{"formula": "CoCp(CO)2 adsorbed on a free monolayer of MoS2", "case": "undissociated, 0.72 molecules/nm²", "xc": "RPBE-D3//r2SCAN+rVV10", "remark": "not checked against measurements", "adsorption energy E_ads (negative = exothermic) [eV]": -0.56}
{"formula": "a-InGaZnO4 model prepared by cooling at 270 K/ps", "case": "O atom (bonded to 1 In and 3 Zn; 3.90 Å from the defect) at an O vacancy holding one H (charge -1; as H on metal; the missing O was bonded to 2 In and 2 Zn; nearest metals Zn at 1.8 Å, In at 2.1 Å, Zn at 2.1 Å, In at 2.4 Å and Ga at 3.3 Å)", "xc": "r²SCAN", "remark": "not checked against measurements; a learned potential made the glass; it may ionize in a larger cell; metals trap two of the electrons, and in HSE06 such forms are almost never as stable as charge +1; without the cell's charged background, about 0.2 eV higher per unit of positive charge; with the core hole its sign may differ", "O 1s binding energy shift in the initial-state approximation, relative to the O mean in the pristine film [eV]": -0.07, "O 1s binding energy shift without final-state effects, relative to the same atom in the absence of the defect [eV]": -0.20}
{"formula": "OSG network (SiCOH) of composition Si32C16O48H32 whose bridging units are 25% CH2", "case": "one Ar atom, lowest-energy site in one cell, centered 2.75 Å from the nearest atom of the pristine glass, shortest contact Ar–H 2.85 Å", "xc": "r2SCAN+rVV10", "remark": "not checked against measurements; the glass is a bond-switching model", "solution energy E_sol (gas-phase reference, negative = bound) [eV]": -0.24, "zero-point correction to the dissolution energy [eV]": 0.01}
{"formula": "amorphous InGaO_x (In/Ga = 1/2)", "case": "Ga atom (neighbours O at 1.84, 1.94, 1.95 and 1.97 Å; nearest metal Ga at 2.68 Å; 1.86 Å from the defect) at an O vacancy (charge +1; the missing O was bonded to 3 Ga; nearest metals Ga at 1.6 Å, Ga at 1.9 Å, Ga at 2.2 Å, In at 3.2 Å and Ga at 3.7 Å)", "xc": "LAK on r2SCAN geometries", "remark": "a learned potential made the glass; this form is never the stable one in HSE06", "s contribution to the local spin moment in the PAW sphere [electrons]": 0.036, "p-orbital spin population in the atom's PAW sphere [electrons]": 0.048, "d-orbital spin population in the atom's PAW sphere [electrons]": 0.016}
{"formula": "O-deficient site (V_O) with added N close to the a-Al2O3/a-InGaZn4O7 interface", "case": "0.7 Å deep in a-Al2O3, measured from interface 1", "xc": "HISS", "remark": "one site in one model; the glass itself may hold the carrier; the same calculation in HSE06 missed its lab check", "(+1/0) charge transition level above the VBM of amorphous InGaZn4O7 [eV]": 0.70, "(0/-1) charge transition level above the VBM of amorphous InGaZn4O7 [eV]": 2.91}
{"formula": "a-SiC:H with 42 at.% H (modeled as Si40C44H60)", "case": "reaction Si-H + HF → Si-F + H2 of one molecule with one Si-H bond, one typical 1.48 Å Si–H bond, bonded neighbours: 1 H and 3 C for the target Si, 1 Si for the outgoing H", "xc": "transition-state theory on r2SCAN+rVV10", "remark": "not checked against measurements; the glass is a bond-switching model; no tunnelling or back reaction", "lg A at 900 °C (prefactor A in s⁻¹, incl. ZPVE contribution)": 12.3}
{"formula": "AlN(0001), with NH2 on three in four of the top Al atoms and NH3 on the rest, carrying the product of Ru(tmm)(CO)3 → Ru(tmm)(CO)2* + CO", "case": "reaction Ru(tmm)(CO)2* + H2 → RuH(CO)2(tmm·H)* (and then RuC6H8O2 leaves to the gas), cell footprint 1.00 nm², gas pressure set to 10 Pa", "xc": "transition-state theory on rev-vdW-DF2//r2SCAN+rVV10", "remark": "not checked against measurements; the polar slab has an unscreened field; the precursor's own reaction is doubtful; the saddle may be that of another motion", "log10 of the rate constant from the adsorbed state in s⁻¹ at 250 °C": 3.7}
{"formula": "junction with 4 atomic layers of NaCl-type TaC(001) between two hcp Ru(0001) electrodes", "case": "bottom/middle/top, surface cell ratio 5:3:5, ε_max = 2.5%, in-plane rotation of close-packed rows between adjacent crystals 14° (lower interface), 14° (upper interface)", "xc": "r²SCAN", "remark": "an idealized interface; a lower structure may exist", "net Bader charge of the lower Ru normalized to interface area [e/nm²]": -1.0, "Bader charge transfer per unit area, TaC (positive when the TaC donates electrons) [e/nm²]": 2.0, "net Bader charge per unit area of the upper Ru [e/nm²]": -1.0}
{"formula": "adsorbate-free Si(001)-2×1 with one Ga atom on the nearest crystallographically similar top site not bonded to the site", "case": "reaction GeH4(g) → GeH3* + H* (dissociative adsorption) at the two atoms of one dimer (bare Si and bare Si), slab model with a 2.36 nm² lateral cell", "xc": "rev-vdW-DF2//r2SCAN+rVV10", "remark": "r2SCAN+rVV10 missed its lab check on barriers", "activation energy with respect to the adsorbed reactant [eV]": 0.43, "apparent activation energy (TS relative to the separated reactants) [eV]": 0.03, "barrier for the reverse reaction [eV]": 2.21, "effective energy barrier (largest climb from any state to any later state on the path) [eV]": 0.43}
{"formula": "Ba2Nb5O9", "sg": "P4/mmm", "case": "r²SCAN geometry", "xc": "r²SCAN", "product of bulk resistivity and electron mean free path for current along a, with constant mean free path [×10⁻¹⁶ Ω m²]": 21.5, "ρ₀λ product along c (constant mean free path approximation) [×10⁻¹⁶ Ω m²]": 164, "resistivity-mean free path product ρλ in the constant-λ approximation (from the orientationally averaged conductivity) [×10⁻¹⁶ Ω m²]": 30.3}
{"formula": "amorphous sp²-bonded BN", "case": "one Ne atom, at one cell's bottleneck, in a ring of 6 B and 6 N atoms, centred 1.88 Å from the nearest atom of the undisturbed glass, closest contact Ne to B 2.17 Å", "xc": "transition-state theory on r2SCAN+rVV10", "remark": "not checked against measurements; the glass is a bond-switching model; uncertain by an order of magnitude or more; a real film may be far more permeable", "decadic logarithm of the gas permeability coefficient in mol·m⁻¹·s⁻¹·Pa⁻¹ for that cell at infinite dilution and 25 °C": -64.6, "decadic logarithm of the gas permeability coefficient in mol·m⁻¹·s⁻¹·Pa⁻¹ for that cell at infinite dilution and 200 °C": -45.8, "decadic logarithm of the gas permeability coefficient in mol·m⁻¹·s⁻¹·Pa⁻¹ for that cell at infinite dilution and 400 °C": -36.4}
{"formula": "vacant Zr site on the Al–Zr-terminated (100) surface of Al3Zr in the cubic L12 phase", "case": "unreconstructed surface, lowest-energy termination", "xc": "r²SCAN", "remark": "this method missed its lab check on pure metals' adatoms; may include the magnetism of the slab's underside; uses lower magnetic states in which it wasn't relaxed", "energy barrier to migration [eV]": 3.07, "diffusion activation energy Q = E_f + E_m, stoichiometric crystal at 300 °C [eV]": 3.70}